r2SCAN ΔSCF on r2SCAN+rVV10 geometries run on bare Ir(111), surface Ir atom (bonded to H and 9 Ir, and to Si of the adsorbate; 0.2 Å above the adsorbate-free surface's top heavy atom) beside reacted SiH(NMe2)3 (split into C6H18N3Si (on Ir) and H (on Ir)), coverage 0.98 per nm² (remark: its lab check passed, but had no case like this; other products may be lower) finished: core-level Ir 4f7/2 binding energy (from the Fermi level, calibrated to one measured line) = 60.54 eV, core-level Ir 4f7/2 binding-energy shift (relative to the substrate's own line) = -0.27 eV, initial-state part of the Ir 4f7/2 shift (relative to the substrate's own line) = -0.50 eV, final-state (screening) part of the Ir 4f7/2 shift (relative to the substrate's own line) = 0.23 eV